First-principles data

crystal  symmetry  theory  result  observed
Ag2In4BiSbS4  C222  r2SCAN meta-GGA  crystallographic density D_x 5.527 g cm⁻³; mean nearest-neighbour distance 2.605 Å; lattice parameter a 6.162 Å; unit-cell edge length b 17.94 Å; c-axis length 6.163 Å; mean S-site bond distance (CN = 4) 2.568 Å  -
ZnS (zinc monosulfide)  P42/mnm  HSE06 hybrid DFT  crystallographic density D_x 3.863 g cm⁻³; mean nearest-neighbour distance 2.320 Å; lattice parameter a 6.593 Å; c-axis length 3.854 Å; mean Zn-site bond distance (CN = 4) 2.352 Å  ZnS (phase not stated): density 4.08 g/cm³
LaAuCu2  Cmcm  r2SCAN meta-GGA  crystallographic density D_x 9.973 g cm⁻³; mean nearest-neighbour distance 2.668 Å; lattice parameter a 4.515 Å; unit-cell edge length b 10.31 Å; c-axis length 6.626 Å; d_min(Au–any atom) 2.716 Å  -
Co4Ga3Pb  P4/mmm  DFT (PBEsol)  crystallographic density D_x 10.52 g cm⁻³; mean nearest-neighbour distance 2.506 Å; lattice parameter a 2.925 Å; c-axis length 12.03 Å; mean Pb-site bond distance (CN = 8) 2.825 Å  -